DFT results

| Formula | Space group | Case | Theory | Remark | Result |
|---|---|---|---|---|---|
| ScIrAs | P-62m | S_As (next to 6 Ir and 3 Sc), 16.7% S doping | r²SCAN | - | lattice constant a 6.466 Å; lattice constant c 4.049 Å; mean distance from the doped site to its 9 nearest neighbours 2.621 Å; change in volume per atom 0.168 % |
| AgCu2Sn | P21/m | Vac_Ag^×, 32-atom simulation cell, with respect to the elemental phases | r²SCAN | - | formation energy 0.29 eV |
| PNbO4 | Pna21 | - | DFT-LDA | doubtful | hole mass (harmonic mean over directions) 2.688 m_e |
| CsLuS2 | P63/mmc | (11-20) surface plane, film thickness 5.9 Å | GGA-PBEsol | - | ionization potential 3.84 eV |